First-principles data

## hexagonal AgCuNi2O4 (space group P-6m2)
PET-OMat-S (machine-learned potential) results
polycrystalline shear modulus in the Voigt-Reuss-Hill approximation: 33.19 GPa
E_Hill: 91.54 GPa
elastic stiffness c11: 157.6 GPa
elastic stiffness c12: 79.36 GPa
elastic stiffness c13: 88.65 GPa
elastic stiffness c33: 399.1 GPa

## rhombohedral MgO6SnTiZn (space group R3)
rigid-ion Morse (force field) results
polycrystalline shear modulus in the Voigt-Reuss-Hill approximation: 68.45 GPa
E_Hill: 178.7 GPa
elastic stiffness c11: 306.3 GPa
elastic stiffness c12: 120.6 GPa
elastic stiffness c13: 76.75 GPa
elastic stiffness c33: 238.8 GPa

## half-Heusler BiPtSc
DFT (r2SCAN) results
polycrystalline shear modulus in the Voigt-Reuss-Hill approximation: 47.51 GPa
E_Hill: 124.5 GPa
elastic stiffness c11: 165.2 GPa
elastic stiffness c12: 81.41 GPa
elastic stiffness c44: 51.67 GPa
highest Γ-point phonon frequency of the simulation cell: 227.8 cm^-1

## tetragonal Ag2GeHgTe4 (space group I-42m)
PET-OMAD-S (machine-learned potential) results
polycrystalline shear modulus in the Voigt-Reuss-Hill approximation: 13.71 GPa
E_Hill: 37.28 GPa
elastic stiffness c11: 56.45 GPa
elastic stiffness c12: 39.24 GPa
elastic stiffness c13: 38.61 GPa
elastic stiffness c33: 53.21 GPa

## hexagonal BaMgSe2 (space group P63/mmc)
SG4 results
polycrystalline shear modulus in the Voigt-Reuss-Hill approximation: 24.27 GPa
E_Hill: 62.56 GPa
elastic stiffness c11: 74.00 GPa
elastic stiffness c12: 36.18 GPa
elastic stiffness c13: 32.29 GPa

## KICl (space group Cm)
DFT (r2SCAN) results
polycrystalline shear modulus in the Voigt-Reuss-Hill approximation: 2.67 GPa
E_Hill: 7.28 GPa
ν_VRH: 0.366
longitudinal wave speed cL in a polycrystal: 2.157 km/s
polycrystalline transverse sound velocity: 0.990 km/s

## orthorhombic Al2GaLaPd (space group Imm2)
MACE-MPA-0 (machine-learned potential) results
polycrystalline shear modulus in the Voigt-Reuss-Hill approximation: 37.19 GPa
E_Hill: 96.42 GPa
ν_VRH: 0.296
longitudinal wave speed cL in a polycrystal: 4.631 km/s
polycrystalline transverse sound velocity: 2.491 km/s
θD from elastic constants: 302.8 K

## rhombohedral ordered In0.6Ga0.2Al0.2N (space group R3m)
PET-OMAD-S (machine-learned potential) results
polycrystalline shear modulus in the Voigt-Reuss-Hill approximation: 63.66 GPa
E_Hill: 167.1 GPa
elastic stiffness c11: 242.8 GPa
elastic stiffness c12: 100.0 GPa
elastic stiffness c13: 86.72 GPa
elastic stiffness c33: 310.0 GPa

## hexagonal GaInO3 (space group P63/mmc)
DFT-PBEsol results
polycrystalline shear modulus in the Voigt-Reuss-Hill approximation: 76.26 GPa
E_Hill: 201.3 GPa
elastic stiffness c11: 278.9 GPa
elastic stiffness c12: 152.6 GPa
elastic stiffness c13: 133.6 GPa

## tetragonal O4SiW (space group I41md)
MACE-MPA-0 (machine-learned potential) results
polycrystalline shear modulus in the Voigt-Reuss-Hill approximation: 75.69 GPa
E_Hill: 202.8 GPa
elastic stiffness c11: 382.5 GPa
elastic stiffness c12: 43.11 GPa
elastic stiffness c13: 149.2 GPa
elastic stiffness c33: 514.8 GPa

## hexagonal ordered BaAg4Zn0.5Hg0.5 (space group P-6m2)
PET-MAD-S 1.6 (machine-learned potential) results
polycrystalline shear modulus in the Voigt-Reuss-Hill approximation: 19.51 GPa
E_Hill: 52.41 GPa
elastic stiffness c11: 75.17 GPa
elastic stiffness c12: 40.56 GPa
elastic stiffness c13: 45.36 GPa
elastic stiffness c33: 92.31 GPa

## monoclinic Cd2HgSTe2 (space group C2)
DFT (LDA) results
polycrystalline shear modulus in the Voigt-Reuss-Hill approximation: 19.95 GPa
E_Hill: 51.87 GPa
ν_VRH: 0.300
longitudinal wave speed cL in a polycrystal: 3.062 km/s
polycrystalline transverse sound velocity: 1.637 km/s
θD from elastic constants: 182.6 K

## MgNbPd6 (space group P4/mmm)
PET-OMAD-S (machine-learned potential) results
polycrystalline shear modulus in the Voigt-Reuss-Hill approximation: 78.79 GPa
E_Hill: 204.3 GPa
elastic stiffness c11: 247.8 GPa
elastic stiffness c12: 129.5 GPa
elastic stiffness c13: 130.4 GPa
elastic stiffness c33: 230.9 GPa

## monoclinic Al2GaN2P (space group P21)
DFT-PBEsol results
polycrystalline shear modulus in the Voigt-Reuss-Hill approximation: 78.96 GPa
E_Hill: 201.1 GPa
ν_VRH: 0.273
estimated Vickers hardness (empirical correlation): 11.92 GPa
longitudinal wave speed cL in a polycrystal: 8.160 km/s

## Ge3PbC4 (space group P-6m2)
rev-vdW-DF2 results
polycrystalline shear modulus in the Voigt-Reuss-Hill approximation: 32.88 GPa
E_Hill: 84.51 GPa
elastic stiffness c11: 322.9 GPa
elastic stiffness c12: 146.3 GPa
elastic stiffness c13: 3.79 GPa
elastic stiffness c33: 24.26 GPa

## monoclinic BiCa3Pb6Sb2 (space group C2/m)
PET-OMat-S (machine-learned potential) results
polycrystalline shear modulus in the Voigt-Reuss-Hill approximation: 7.67 GPa
E_Hill: 21.40 GPa
ν_VRH: 0.394
longitudinal wave speed cL in a polycrystal: 2.307 km/s
polycrystalline transverse sound velocity: 0.964 km/s
θD from elastic constants: 104.0 K

## CaNi3Al2 (space group P6/mmm)
hybrid DFT (HSE06) results
polycrystalline shear modulus in the Voigt-Reuss-Hill approximation: 69.79 GPa
E_Hill: 172.9 GPa
elastic stiffness c11: 186.3 GPa
elastic stiffness c12: 54.22 GPa
elastic stiffness c13: 69.47 GPa
elastic stiffness c33: 244.2 GPa

## monoclinic ordered Ga0.5Al0.5As0.25Sb0.75 (space group Cm)
PET-OMat-S (machine-learned potential) results
polycrystalline shear modulus in the Voigt-Reuss-Hill approximation: 30.36 GPa
E_Hill: 75.63 GPa
ν_VRH: 0.245
estimated Vickers hardness (empirical correlation): 4.585 GPa
longitudinal wave speed cL in a polycrystal: 4.410 km/s
polycrystalline transverse sound velocity: 2.562 km/s

## tetragonal Pt8Sc (space group I4/mmm)
SevenNet-0 (machine-learned potential) results
polycrystalline shear modulus in the Voigt-Reuss-Hill approximation: 38.86 GPa
E_Hill: 109.7 GPa
elastic stiffness c11: 264.1 GPa
elastic stiffness c12: 169.1 GPa
elastic stiffness c13: 186.9 GPa
elastic stiffness c33: 245.7 GPa

## Cd3HgZn2Se6 (space group P1)
MACE-MPA-0 (machine-learned potential) results
polycrystalline shear modulus in the Voigt-Reuss-Hill approximation: 15.80 GPa
E_Hill: 42.32 GPa
highest Γ-point phonon frequency of the simulation cell: 191.9 cm^-1
energy relative to the composition-weighted average of Cd2ZnSe3 and Hg2ZnSe3 in their Imm2 forms: 0.027 meV atom⁻¹
ν_VRH: 0.340
longitudinal wave speed cL in a polycrystal: 3.393 km/s

## rhombohedral AgAl4Si (space group R-3m)
PET-OMat-S (machine-learned potential) results
polycrystalline shear modulus in the Voigt-Reuss-Hill approximation: 24.45 GPa
E_Hill: 65.99 GPa
elastic stiffness c11: 111.2 GPa
elastic stiffness c12: 63.49 GPa
elastic stiffness c13: 43.30 GPa
elastic stiffness c33: 136.2 GPa

## hexagonal B6YZr2 (space group P6/mmm)
MACE-MPA-0 (machine-learned potential) results
polycrystalline shear modulus in the Voigt-Reuss-Hill approximation: 193.0 GPa
E_Hill: 452.8 GPa
elastic stiffness c11: 486.4 GPa
elastic stiffness c12: 66.16 GPa
elastic stiffness c13: 133.9 GPa
elastic stiffness c33: 437.6 GPa

## cubic AsBaInO6Sr (space group F-43m)
DFT-PBEsol results
polycrystalline shear modulus in the Voigt-Reuss-Hill approximation: 87.31 GPa
E_Hill: 220.2 GPa
elastic stiffness c11: 276.8 GPa
elastic stiffness c12: 91.67 GPa
elastic stiffness c44: 83.98 GPa

## CrVO4-type gallium orthophosphate
PET-OMAD-S (machine-learned potential) results
polycrystalline shear modulus in the Voigt-Reuss-Hill approximation: 75.23 GPa
E_Hill: 183.6 GPa
ν_VRH: 0.220
longitudinal wave speed cL in a polycrystal: 6.914 km/s
polycrystalline transverse sound velocity: 4.141 km/s
θD from elastic constants: 625.1 K

## orthorhombic Pb3S2Se (space group Immm)
DFT-PBEsol results
polycrystalline shear modulus in the Voigt-Reuss-Hill approximation: 31.45 GPa
E_Hill: 79.88 GPa
ν_VRH: 0.270
longitudinal wave speed cL in a polycrystal: 3.535 km/s
polycrystalline transverse sound velocity: 1.984 km/s
θD from elastic constants: 220.5 K

## orthorhombic Ge2IrPt (space group Pmc21)
SevenNet-l3i5 (machine-learned potential) results
polycrystalline shear modulus in the Voigt-Reuss-Hill approximation: 30.05 GPa
E_Hill: 84.48 GPa
ν_VRH: 0.406
longitudinal wave speed cL in a polycrystal: 3.752 km/s
polycrystalline transverse sound velocity: 1.495 km/s
θD from elastic constants: 198.3 K

## rhombohedral InPbSb2 (space group R-3m)
PET-OMat-S (machine-learned potential) results
polycrystalline shear modulus in the Voigt-Reuss-Hill approximation: 14.52 GPa
E_Hill: 39.84 GPa
elastic stiffness c11: 71.62 GPa
elastic stiffness c12: 37.24 GPa
elastic stiffness c13: 46.07 GPa
elastic stiffness c33: 64.64 GPa

## SnSi4Ge3C2 (space group Imm2)
PET-MAD-S 1.6 (machine-learned potential) results
polycrystalline shear modulus in the Voigt-Reuss-Hill approximation: 62.43 GPa
E_Hill: 156.6 GPa
highest Γ-point phonon frequency of the simulation cell: 711.7 cm^-1
energy relative to the composition-weighted average of SnSi4Ge5 and SnSi4C5 in their Imm2 forms: 283.5 meV atom⁻¹
ν_VRH: 0.254
estimated Vickers hardness (empirical correlation): 9.427 GPa

## rhombohedral Cl6K2LaRb (space group R3)
DFT-PBEsol results
polycrystalline shear modulus in the Voigt-Reuss-Hill approximation: 4.80 GPa
E_Hill: 13.00 GPa
elastic stiffness c11: 23.87 GPa
elastic stiffness c12: 15.21 GPa
elastic stiffness c13: 11.13 GPa

## hexagonal Cu3MgNi2 (space group P6/mmm)
HSE12s results
polycrystalline shear modulus in the Voigt-Reuss-Hill approximation: 52.95 GPa
E_Hill: 137.2 GPa
elastic stiffness c11: 178.9 GPa
elastic stiffness c12: 79.98 GPa
elastic stiffness c13: 66.03 GPa
elastic stiffness c33: 225.6 GPa

## EuY2O4I (space group P4/mmm)
DFT-PBEsol results
polycrystalline shear modulus in the Voigt-Reuss-Hill approximation: 24.88 GPa
E_Hill: 66.18 GPa
elastic stiffness c11: 178.3 GPa
elastic stiffness c12: 62.03 GPa
elastic stiffness c13: 22.13 GPa
elastic stiffness c33: 78.48 GPa

## tetragonal ordered Sn0.5Ge0.5Te2 (space group P-42c)
PET-MAD-S 1.6 (machine-learned potential) results
polycrystalline shear modulus in the Voigt-Reuss-Hill approximation: 9.29 GPa
E_Hill: 24.03 GPa
elastic stiffness c11: 29.23 GPa
elastic stiffness c12: 7.52 GPa
elastic stiffness c13: 20.42 GPa
elastic stiffness c33: 32.02 GPa